Computed values

ZnSc$_{2}$S$_{4}$ in Fd-3m, no. 227 by r²SCAN -> total magnetic moment per atom 0.0 μ_B/atom
CuNi$_{4}$O$_{5}$ in C2/m, no. 12 by r²SCAN -> total magnetic moment per atom 0.0 μ_B/atom
GaSbCl in P-3m1 by r²SCAN+rVV10 -> total magnetic moment per atom 0.0 μ_B/atom
cubic Heusler LuPt$_{2}$In by GGA-PBEsol -> total magnetic moment per atom 0.0 μ_B/atom
CsBaNiGa in Cmcm, no. 63 by r²SCAN -> total magnetic moment per atom 0.1 μ_B/atom
KNa$_{2}$BN$_{2}$ in I4/mmm, no. 139 by rev-vdW-DF2 -> total magnetic moment per atom 0.0 μ_B/atom
NaLi2(CN2)(N3) in P-1 by r²SCAN+rVV10 -> total magnetic moment per atom 0.0 μ_B/atom
iodine monobromide in Cmcm, no. 63 by HSE06+D3 -> total magnetic moment per atom 0.0 μ_B/atom
Zr$_{3}$Al$_{2}$C$_{4}$ in R-3m, no. 166 by GGA-PBE -> total magnetic moment per atom 0.0 μ_B/atom
LiLu(CN$_{2}$)$_{2}$ in C2/m, no. 12 by r²SCAN -> total magnetic moment per atom 0.0 μ_B/atom
Hf3ZrPb2C2 in P3m1 by r²SCAN -> total magnetic moment per atom 0.0 μ_B/atom
Na2SO4 in I-42m by r²SCAN -> total magnetic moment per atom 0.0 μ_B/atom
cesium platinide in P6$_{3}$/mmc, no. 194 by r²SCAN -> total magnetic moment per atom 0.0 μ_B/atom
Ag$_{4}$(PO$_{4}$)I in P2$_{1}$/m, no. 11 by r²SCAN -> total magnetic moment per atom 0.0 μ_B/atom
TbTl8 in I4/mmm by r²SCAN (remark: 4f moments left out) -> total magnetic moment per atom 0.0 μ_B/atom
BaAlH$_{5}$ in Pna2$_{1}$, no. 33 by r²SCAN+rVV10 -> total magnetic moment per atom 0.0 μ_B/atom